Calculated properties

orthorhombic Fe₂RaS₃ (Amm2) was studied in r²SCAN, where its V/N equals 23.3 A^3/atom.